First-principles data

Within GGA-PBEsol, Al6In2AgZn (space group Amm2, no. 38) is found to have a longitudinal sound velocity vl (polycrystalline) of 4.576 km s⁻¹, a shear sound speed (polycrystalline) of 2.302 km s⁻¹ and a θD^el of 287.1 K. Within GGA-PBEsol, Mg2Cd2Zn2Te5Se (space group Pm) is found to have a longitudinal sound velocity vl (polycrystalline) of 3.529 km s⁻¹, a shear sound speed (polycrystalline) of 1.727 km s⁻¹ and a θD^el of 184.7 K. Within GGA-PBEsol, Ga2Cu2Se2TeS (space group C2, no. 5) is found to have a longitudinal sound velocity vl (polycrystalline) of 4.480 km s⁻¹, a shear sound speed (polycrystalline) of 2.369 km s⁻¹ and a θD^el of 282.1 K. Within PET-MAD-S 1.6 (machine-learned potential), ZnPd7 (space group Fm-3m, no. 225) is found to have a longitudinal sound velocity vl (polycrystalline) of 4.492 km s⁻¹, a shear sound speed (polycrystalline) of 2.027 km s⁻¹ and a θD^el of 278.0 K. Within GGA-PBEsol, InCoMn2 (space group P4mm, no. 99) (remark: doubtful) is found to have a longitudinal sound velocity vl (polycrystalline) of 5.089 km s⁻¹, a shear sound speed (polycrystalline) of 2.826 km s⁻¹ and a θD^el of 398.0 K. Ga2In2Mg4SrBa (space group Amm2, no. 38) was studied in HSE, where its longitudinal sound velocity vl (polycrystalline) equals 4.187 km s⁻¹, its shear sound speed (polycrystalline) equals 2.520 km s⁻¹ and its θD^el equals 275.8 K. Within GGA-PBEsol, Co6VMnSi4 (space group C2/m, no. 12) is found to have a longitudinal sound velocity vl (polycrystalline) of 6.829 km s⁻¹, a shear sound speed (polycrystalline) of 3.409 km s⁻¹ and a θD^el of 515.5 K. BeCsAs (space group P4/nmm, no. 129) was studied in vdW-DF3-opt1, where its longitudinal sound velocity vl (polycrystalline) equals 3.218 km s⁻¹, its shear sound speed (polycrystalline) equals 2.034 km s⁻¹ and its θD^el equals 229.8 K.